Calculated properties

r²SCAN+rVV10 gives GaEt3 adsorbed on hydroxylated monoclinic HfO2(-111), with 2.3 terminal OH and 2.3 bridging OH per nm² (coverage 0.76 per nm², intact) a shortest bond length between an C atom of the adsorbate and an Hf atom of the surface of 2.90 Å, a shortest bond length between an Ga atom of the adsorbate and an O atom of the surface of 2.08 Å, a largest change in Ga-C bond length on adsorption of 0.037 Å and a largest change in C-H bond length on adsorption of 0.011 Å.